Calculated properties

We ran TASK on substitutional W on an Ga site near the amorphous HfO2/amorphous InGa3Zn2O8 interface (a-InGa3Zn2O8 side, 0.9 Å from interface 2, site with 4 O nearest neighbors) (remark: one site in one model; one charge is only metastable; the glass itself may hold the carrier; includes a wider rearrangement of the stack) and found that its +2/+1 CTL referenced to the VBM of amorphous InGa3Zn2O8 is 3.01 eV and its +2/0 CTL referenced to the VBM of amorphous InGa3Zn2O8 is 2.80 eV.

We ran r²SCAN on N on O's site near the interface of amorphous Al2O3 on amorphous InGa3Zn2O8 (1.2 Å into the amorphous Al2O3 from interface 1, at a site bonded to 2 Al + 1 Ga) (remark: one site in one model; the glass itself may hold the carrier; not converged with the cell's size; the same calculation in HSE06 missed its lab check) and found that its +1/0 CTL referenced to the VBM of amorphous InGa3Zn2O8 is 0.88 eV.